Simulation summary

crystal & symmetry & functional & result \\
\hline
InNiSc₂ & P4/mmm, tetragonal & r2SCAN & density of states within about 0.4 eV of the Fermi level 0.604 states/eV per atom \\
Cd₂Zn₃S₄Se & P1, triclinic & SevenNet-0+D3(BJ) (machine-learned potential) & shear modulus (Hill average) 20.66 GPa; Young's modulus (Hill average) 56.13 GPa; highest zone-centre vibration of the computed cell 287.9 cm⁻¹; energy of mixing from Cd5S4Se and Zn5S4Se in the I-4 structure 7.347 meV/atom; Poisson's ratio (Hill average) 0.358; longitudinal speed of sound in a polycrystal 4.463 km/s \\